DFT results

Q: What does r²SCAN+U+rVV10, at 0 K, by one route give for LiCaMgFeO4 in P21/m?
A: The spontaneous polarisation is 0 μC cm⁻².

Task: estimate the r²SCAN+U, at 0 K, by one route result for Li2MnF4 in Pmmn.
Answer: spontaneous polarisation 0 μC cm⁻²

Task: estimate the r²SCAN, at 0 K, by one route result for wurtzite CdO in P63mc.
Answer: spontaneous polarisation 59.3 μC cm⁻²

Q: What does r²SCAN+U, at 0 K, by one route give for barium metavanadate (BaV₂O₆) in C2?
A: The spontaneous polarisation is 44.3 μC cm⁻².

Task: estimate the r²SCAN, at 0 K, by one route result for BaPbFeNbO6 in Pmn21.
Answer: spontaneous polarisation 44.9 μC cm⁻²

Task: estimate the r²SCAN+D4, at 0 K, by one route result for Bi₂Ge₄Se₇ in Cm.
Answer: spontaneous polarisation 44.4 μC cm⁻²

Task: estimate the r²SCAN+rVV10, at 0 K, by one route result for InSbSi2Se6 in P-31c.
Answer: spontaneous polarisation 0 μC cm⁻²

Q: What does r²SCAN+U, at 0 K, by one route give for Bi₂MnO₆Ti in P1?
A: The spontaneous polarisation is 153.2 μC cm⁻².

Task: estimate the r²SCAN+U, at 0 K, by one route result for orthorhombic lanthanum orthoferrite.
Answer: spontaneous polarisation 0 μC cm⁻²

Task: estimate the r²SCAN+rVV10, at 0 K, by one route result for BaInLaSe₄ in P2₁.
Answer: spontaneous polarisation 18.0 μC cm⁻²

Task: estimate the r²SCAN+U, at 0 K, by one route result for CaFeNbO₆Pb in R3.
Answer: spontaneous polarisation 37.7 μC cm⁻²

Q: What does r²SCAN+U, at 0 K, by one route give for Mo₂O₇Y₂ in I4₁/a?
A: The spontaneous polarisation is 0 μC cm⁻².

Q: What does r²SCAN, at 0 K, by one route give for CuNbO₃ in R3c?
A: The spontaneous polarisation is 41.1 μC cm⁻².

Task: estimate the r²SCAN, at 0 K, by one route result for MoO₆Sb₂ in Aea2.
Answer: spontaneous polarisation 63.0 μC cm⁻²

Q: What does r²SCAN+U, at 0 K, by one route give for F₃LiMn in Pc?
A: The spontaneous polarisation is 34.9 μC cm⁻².

Q: What does r²SCAN+rVV10, at 0 K, by one route give for Ba₂InSe₅Tb in Cmc2₁?
A: The spontaneous polarisation is 27.5 μC cm⁻².

Q: What does r²SCAN+U, at 0 K, by one route give for Ac₃BiFe₄O₁₂ in R3?
A: The spontaneous polarisation is 28.6 μC cm⁻².

Task: estimate the r²SCAN, at 0 K, by one route result for GeO₁₂Pb₄Ti₃ in I4mm.
Answer: spontaneous polarisation 119.4 μC cm⁻²

Task: estimate the r²SCAN, at 0 K, by one route result for Cs5BiMo4O16 in C2/c.
Answer: spontaneous polarisation 0 μC cm⁻²

Task: estimate the r²SCAN, at 0 K, by one route result for Na6CuIn7Se14 in R3.
Answer: spontaneous polarisation 6.0 μC cm⁻²

Task: estimate the r²SCAN+rVV10, at 0 K, by one route result for Cu₂In₂S₅Sn in P1.
Answer: spontaneous polarisation 34.7 μC cm⁻²

Q: What does r²SCAN+U, at 0 K, by one route give for Zn2MnO3 in Cc?
A: The spontaneous polarisation is 81.5 μC cm⁻².

Q: What does r²SCAN+rVV10, at 0 K, by one route give for K4CuIn5Se10 in I-4?
A: The spontaneous polarisation is 0 μC cm⁻².

Q: What does r²SCAN+U, at 0 K, by one route give for BFO (BiFeO₃) in Pna2₁?
A: The spontaneous polarisation is 141.4 μC cm⁻².
In the lab, BiFeO3 (phase not stated) shows a spontaneous polarisation of 100 μC/cm² (maximum value over temperature).